[HSE06+SOC] BaPbO3 (Imma), holes: max. power factor/τ (T = 300 K) = 28 ×10¹⁰ W/(m K² s), max. power factor/τ (T = 600 K) = 57 ×10¹⁰ W/(m K² s), max. power factor/τ (T = 900 K) = 75 ×10¹⁰ W/(m K² s)
[HSE06+SOC] BiSb3Te6 (Cm), electrons: max. power factor/τ (T = 600 K) = 19 ×10¹⁰ W/(m K² s), max. power factor/τ (T = 900 K) = 33 ×10¹⁰ W/(m K² s)
[HSE06+SOC] Al5C3N (P63/mmc), holes: max. power factor/τ (T = 300 K) = 11 ×10¹⁰ W/(m K² s), max. power factor/τ (T = 600 K) = 36 ×10¹⁰ W/(m K² s), max. power factor/τ (T = 900 K) = 59 ×10¹⁰ W/(m K² s)
[HSE06+SOC] orthorhombic Cs₂Pt₃Se₄ (No. 69), p-type carriers: max. power factor/τ (T = 300 K) = 4.4 ×10¹⁰ W/(m K² s), max. power factor/τ (T = 600 K) = 11 ×10¹⁰ W/(m K² s), max. power factor/τ (T = 900 K) = 15 ×10¹⁰ W/(m K² s)
[HSE06+SOC] guanajuatite (Bi₂Se₃), p-type carriers: largest ratio of power factor to scattering time at room temperature with a thermopower of at least 100 μV/K in magnitude = 11 ×10¹⁰ W/(m K² s)
[HSE] rhombohedral TlHoSe₂ (No. 166), conduction-band electrons: max. power factor/τ (T = 300 K) = 24 ×10¹⁰ W/(m K² s), max. power factor/τ (T = 600 K) = 68 ×10¹⁰ W/(m K² s), max. power factor/τ (T = 900 K) = 110 ×10¹⁰ W/(m K² s)
[HSE06+SOC] delafossite LaCuO2 (R-3m), holes: max. power factor/τ (T = 300 K) = 31 ×10¹⁰ W/(m K² s), max. power factor/τ (T = 600 K) = 50 ×10¹⁰ W/(m K² s), max. power factor/τ (T = 900 K) = 61 ×10¹⁰ W/(m K² s)
[r2SCAN+SOC] α-Sr₂V₂O₇, p-type carriers (remark: The holes are so heavy that they may hop rather than move in bands, which the calculation assumes): max. power factor/τ (T = 600 K) = 3.6 ×10¹⁰ W/(m K² s), max. power factor/τ (T = 900 K) = 3.9 ×10¹⁰ W/(m K² s)
[r2SCAN+SOC] Ba2MgSbAs (Cmc21), electrons: max. power factor/τ (T = 600 K) = 17 ×10¹⁰ W/(m K² s)
[HSE06+SOC] hexagonal elpasolite Cs₂NaAlF₆ (No. 166), p-type carriers (remark: The holes are so heavy that they may hop rather than move in bands, which the calculation assumes): max. power factor/τ (T = 300 K) = 2.3 ×10¹⁰ W/(m K² s), max. power factor/τ (T = 600 K) = 3.1 ×10¹⁰ W/(m K² s), max. power factor/τ (T = 900 K) = 3.6 ×10¹⁰ W/(m K² s)
[r2SCAN+SOC] orthorhombic SrAl₂S₄ (No. 70), p-type carriers: max. power factor/τ (T = 900 K) = 19 ×10¹⁰ W/(m K² s)
[r2SCAN+SOC] triclinic Li₃AlMo₂O₆(AsO₄)₂ (No. 2), p-type carriers: max. power factor/τ (T = 600 K) = 19 ×10¹⁰ W/(m K² s)